Calculated properties

According to rVV10, Ca$_{3}$Tl$_{3}$SeS$_{2}$Cl$_{3}$ (Cm, #8) (-2% uniaxial strain parallel to [100]) has a min. optical phonon freq. at Γ (imag. as negative) of 41.38 cm⁻¹.